First-principles data

Formula & Case & Method & Remark & Result \\
\hline
amorphous 1:3:6 indium-gallium-zinc oxide & O atom (bonded to 2 Ga and 1 Zn; 3.13 Å from the defect) at an O vacancy holding one H (charge -1; as H on metal; the missing O was bonded to 2 Ga and 2 Zn; nearest metals Zn at 1.8 Å, Zn at 2.2 Å, Ga at 2.7 Å, Ga at 3.1 Å and Ga at 3.4 Å) & r2SCAN & such values missed their lab check; a learned potential made the glass; it may ionize in a larger cell; metals trap two of the electrons, and in HSE06 such forms are almost never as stable as charge +1 & ¹⁷O C_Q 5.00 MHz; η$_{Q}$ 0.51 \\
CCCCC* dissociation into CCCC* and C* on the Al/Co-terminated CoAl(110) surface & - & optB88-vdW//rev-vdW-DF2 & not checked against measurements & ΔE$_{r}$ (each adsorbed species calculated separately) -0.29 eV \\
Mo(110) slab with a p(2×1) array of O adatoms in threefold-coordinated hollows (½ monolayer) & Ti atom (bonded to 4 N, and to 2 O of the surface) of intact adsorbed Ti(NMe2)4, 0.89 nm⁻² coverage & r²SCAN ΔSCF on r²SCAN+rVV10 geometries & not checked against measurements; at best metastable, as a reacted form is lower; less sure for a transition metal in a compound & core-level Ti 2p3/2 binding-energy shift (relative to Ti bonded to 4 N in gaseous Ti(NMe2)4, after adding the adsorbate-free surface's work function) 0.08 eV; initial-state part of the Ti 2p3/2 shift (relative to Ti bonded to 4 N in gaseous Ti(NMe2)4, after adding the adsorbate-free surface's work function) 2.83 eV; final-state (screening) part of the Ti 2p3/2 shift (relative to Ti bonded to 4 N in gaseous Ti(NMe2)4, after adding the adsorbate-free surface's work function) -2.75 eV \\
shorted FeCAP made of (001)-oriented Pca21 ZrO$_{2}$ and Mo(110) electrodes & 8 cation planes thick, bcc Mo strained to fit the film, abrupt single-domain model, polarization counted from cubic fluorite, with 1/2 N added for each outermost cation at its top interface, polarized away from the top interface & LDA on r²SCAN+rVV10 geometries & not checked against measurements & electric field across the film thickness (negative when opposing the polarisation) -0.4 MV/cm \\